| Formula | Symmetry | Case | Method | Remark | Result |
|---|---|---|---|---|---|
| M-phase (P21/c) HfO2 (001) film with 6 layers of metal ions and vacuum on both sides | - | 1 O replaced by NH on each surface per 26 Å² cell | r²SCAN+rVV10 | not checked against measurements | average metal–oxygen bond distance for surface O bonded to 4 cations 2.22 Å; average Bader charge of 4-fold coordinated surface O -1.37 e |
| AlN | P63mc | ordered alloy with In substituting for 1 of 8 Al atoms, WZ structure, P3m1 Al7InN8 cell, charge state q = 0, (10-10)[-12-10] shear loading, other σ_ij = 0 | RPBE | not checked against measurements; earlier instabilities weren't tested | theoretical shear strength at the first true-stress peak 16.4 GPa; γ_eng at τ_peak 22.8 %; relative change in ideal shear strength τ_max vs. the pure host -8.9 % |
| gaseous NbO2F | - | name: fluorodioxoniobium | CCSD(T)//ωB97X-D3(BJ) | not checked against measurements | ionization energy without geometry relaxation 11.20 eV; adiabatic IE 10.86 eV; E(neutral) − E(anion) with both at the neutral equilibrium geometry 2.12 eV; adiabatic electron affinity (AEA) 2.31 eV; anion VDE 2.36 eV |
| gaseous SbOCl⁻ | - | doublet, anion of: chlorooxoantimony | ωB97X-D3(BJ) | - | zero-point energy E_ZP 0.078 eV |
| reaction WF5(NCO)⁺(g) → WF4(NCO)(g) + F⁺(g) | - | - | ωB97M-V//ωB97X-D3(BJ) | not checked against measurements | 0 K dissociation energy 10.86 eV |
| zincite (ZnO) | - | Na–Al complex (Na_Zn–Al_Zn), charge 0, atom: Al with 4 O at 1.75 to 1.80 Å, part of the defect | r²SCAN ΔSCF | such values missed their lab check, which had only other elements | Al 2p binding energy minus that of aluminum substituting for zinc in charge state +1 -0.55 eV; initial-state contribution to the Al 2p core-level shift relative to substitutional Al on the Zn site in charge state +1 -0.57 eV; final-state relaxation contribution to the Al 2p BE shift (reference: Al on the Zn sublattice at charge +1) 0.02 eV |
| pair of neutral Ar and Kr atoms in vacuum | - | most stable electronic state found within the spin-unrestricted approach | scalar-relativistic r²SCAN | - | S² expectation value at an internuclear distance of 0.2 Å 0.00; S² expectation value at an internuclear distance of 0.25 Å 0.00; S² expectation value at an internuclear distance of 0.3 Å 0.00; S² expectation value at an internuclear distance of 0.35 Å 0.00; S² expectation value at an internuclear distance of 0.4 Å 0.00; S² expectation value at an internuclear distance of 0.45 Å 2.00 |
| amorphous Al2O3 with 7.2 OH per nm² | - | reaction O-H* + SiMe3(OMe) → O-SiMe3* + MeOH (SiMe3(OMe) = methoxytrimethylsilane), 1.11 nm² cell, gas at 10 Pa | transition-state theory on rev-vdW-DF2//r²SCAN+rVV10 | not checked against measurements; one patch of a glass that a learned potential made; the slab has a lower form | Arrhenius activation energy of the gaseous product's desorption step, 250 °C 0.57 eV; lg(k_des/s⁻¹) for gaseous product desorption, T = 250 °C 12.5 |
| TiCl4 on clean tetragonal SrTiO3(001) with an outermost TiO2 layer | - | coverage 0.83 per nm², reacted: split into Ti (on O and Sr) and 4 × Cl (on Ti), 4 Ti-Cl bonds opened | RPBE-D3//r²SCAN+rVV10 | not checked against measurements; the real surface's reconstruction is left out; other products may be lower | reactive adsorption energy from the gas (negative if exothermic) -3.43 eV |
| a-Si3N4 surface bearing 4.3 NH2 groups and 4.3 NH groups per nm² | - | reaction Mo(CO)6 → Mo(CO)5* + CO at a full inhibitor layer of butanoic acid (bound by nPrCOOH + NH2* → C4H7O2* + NH3; 4.3 per nm²), less one molecule per cell,, cell footprint 1.16 nm² | HSE06-D3(BJ)//r²SCAN+rVV10 | not checked against measurements; its edge-sharing tetrahedra may be unusually reactive; one patch of a glass that a learned potential made; the separated products may be too high; the slab has a lower form | overall reaction energy, separated reactants to separated products 0.93 eV |
| orthorhombic ZrSi2 | Cmcm | Si_Zr–V_Zr defect complex | RPBE + transition-state theory with r²SCAN vibrations | the same calculation in r2SCAN missed its lab check on diffusion in compounds; a lower path may exist | log10 D_d ∥ a (defect diffusivity in cm²/s, T = 300 °C) -26.6 |
| zb-GaN:Zr with Zr on 18.8% of cation sites and compensating cation vacancies on 6.25% | - | cell and ions relaxed to zero stress, single Ga36Zr9N48 SQS cell | r²SCAN+rVV10 | - | effective coordination number around Ga 4.0; d_mean(Ga), bond length 1.949 Å; effective coordination number around Zr 4.0; d_mean(Zr), bond length 2.085 Å; effective coordination number around N 3.6; d_mean(N), bond length 1.968 Å |
| the gas-phase ligand exchange Rh(CH2CHCH2)3 + SiH2Cl2 → Rh(CH2CHCH2)2Cl + SiH2ClCH2CHCH2 | - | - | ωB97X-D3(BJ) | - | Rh–C interatomic distance for the bond that reacts in the first reactant 2.13 Å; Rh-C Mayer BO (reacting bond, reactant 1) 1.77; atomic charge of Rh in the first reactant from Hirshfeld population analysis 0.39 e; d(Si–Cl) of the reacting bond in the second reactant 2.04 Å; MBO(Si–Cl) for the reacting bond in the second reactant 1.18; Hirshfeld charge on Si in the second reactant 0.35 e |
| gaseous W(NtBu)(NMe2)⁺ | - | singlet, cation of: (tert-butylimido)(dimethylamido)tungsten | ωB97X-D3(BJ) | a ground state's spin is unsure | Hirshfeld charge of the tungsten atom 0.61 e; Hirshfeld charge of the tert-butylimido group 0.10 e; Hirshfeld charge of the dimethylamido group 0.29 e |
| third transition state in the aqueous cleavage of the W-O bond of WO2(OH)-OWO2OH (a cluster model of WO3) by H2O2 (keeping its O-O bond) | - | 3 further explicit waters, etchant at 1 mol/L, a path on which the metal first binds the new group; at this point: W-O breaks | B3LYP-D4/C-PCM | - | W–O(leaving group) distance 3.222 Å; abs(ν_imag) 93 cm-1 |
| electron-induced loss of a singly charged oxygen cation from gas-phase CoOI leaving neutral CoI and 2 free electrons | - | - | PBE0-D3(BJ)//ωB97X-D3(BJ) | not checked against measurements | 0 K thermochemical threshold energy 17.88 eV |